{"formula": "C2H2 adsorbate on a clean NiSi(010) substrate, space group Pnma (No. 62, standard setting), b shortest", "case": "coverage 0.89 per nm², intact", "xc": "r2SCAN+rVV10", "remark": "the thin slab distorts; the surface is metastable, as it has a lower form", "work function change on adsorption [eV]": -0.22}
{"formula": "Al(CH3)* on Al/Sc-terminated Al3Sc(111) precovered with 9.5 C*/nm²", "case": "1.16 nm² cell", "xc": "rev-vdW-DF2", "remark": "the surface itself rearranges; the layer rearranges into a higher form than its reference, and a lower one may exist; the layer has a lower arrangement that the search missed; may include a further rebuilding of the surface", "work function change on adsorption [eV]": -0.01, "highest harmonic wavenumber of the adsorbate [cm-1]": 3019}
{"formula": "Si2H6 adsorbed on the clean Ni(111) surface", "case": "coverage 1.20 per nm², intact", "xc": "r2SCAN+rVV10", "remark": "partly dissociated, with a bond stretched by over 18%; at best metastable, as a reacted form is lower in r2SCAN+rVV10", "work function change on adsorption [eV]": -0.64, "magnitude of the adsorbate's Hirshfeld spin moment [μB]": 0.09}
{"formula": "RuO4(ads) on RuAl(100) with Al termination and a precoverage of 14.9 Al/nm²", "case": "1.07 nm² cell", "xc": "rev-vdW-DF2", "remark": "the surface itself rearranges; an adsorbed state may be short-lived; it may split as it lands; the layer is metastable", "work function change on adsorption [eV]": 0.18, "highest harmonic wavenumber of the adsorbate [cm-1]": 635}
{"formula": "Si2H6 on the 0.5 ML threefold-O (2×1) precovered Mo(110) surface", "case": "coverage 0.89 per nm², intact", "xc": "r2SCAN+rVV10", "remark": "partly dissociated, with a bond stretched by over 18%", "work function change on adsorption [eV]": -0.07}
{"formula": "Al(N(CH3)2) adsorbed on Al-terminated Al3Ta(110)", "xc": "rev-vdW-DF2", "work function change on adsorption (one adsorbate per 1.4 nm²) [eV]": -0.44, "highest harmonic wavenumber of the adsorbate [cm-1]": 2981}
{"formula": "Si2H6 on the bare NiAl(110) surface", "case": "coverage 1.08 per nm², intact", "xc": "r2SCAN+rVV10", "remark": "partly dissociated, with a bond stretched by over 18%", "work function change on adsorption [eV]": -0.24}
{"formula": "HCl adsorbed on the clean Al(111) surface", "case": "coverage 0.91 per nm², intact", "xc": "r2SCAN+rVV10", "remark": "at best metastable, as a reacted form is lower in r2SCAN+rVV10", "work function change on adsorption [eV]": 0.39}
{"formula": "AlMe3 adsorbed on bare Re(0001)", "case": "coverage 0.95 per nm², intact", "xc": "r2SCAN+rVV10", "work function change on adsorption [eV]": -0.85}
{"formula": "TMG on clean Ti(0001)", "case": "coverage 0.84 per nm², intact", "xc": "r2SCAN+rVV10", "remark": "the slab's magnetism is unchecked; the slab's magnetism is probably much exaggerated; at best metastable, as a reacted form is lower in r2SCAN+rVV10", "work function change on adsorption [eV]": -0.23, "magnitude of the adsorbate's Hirshfeld spin moment [μB]": 0.33}
{"formula": "Si2H6 on NH-terminated TiN(111), with 1 ML NH in the next-layer N sites", "case": "coverage 1.08 per nm², intact", "xc": "r2SCAN+rVV10", "remark": "an idealized termination", "work function change on adsorption [eV]": 0.09}
{"formula": "C2H2 adsorbed on bare Co(0001)", "case": "coverage 1.19 per nm², intact", "xc": "r2SCAN+rVV10", "work function change on adsorption [eV]": -0.53, "magnitude of the adsorbate's Hirshfeld spin moment [μB]": 0.08}